Task: estimate the PET-OMat-S (machine-learned potential) result for orthorhombic Co5Ge4HfPd (space group Amm2).
Answer: ΔH_f -0.33 eV per atom

Task: estimate the r²SCAN result for orthorhombic ordered Ta0.5Nb0.5W3 (space group Cmmm).
Answer: a-axis length 6.392 angstrom, lattice parameter b 9.034 angstrom and lattice parameter c 4.522 angstrom

Task: estimate the HSEsol result for the (100) face of tetragonal ordered ZnSn0.5Ge0.5As2 (space group I-4) (11.5 Å thick layer).
Answer: electron affinity χ 4.55 eV

Q: What does MS-B86bl give for tetragonal GaSbSn2 (space group I-42d) (remark: doubtful: it includes the strain energy of another functional's geometry)?
A: The ΔH_f is 0.00 eV per atom.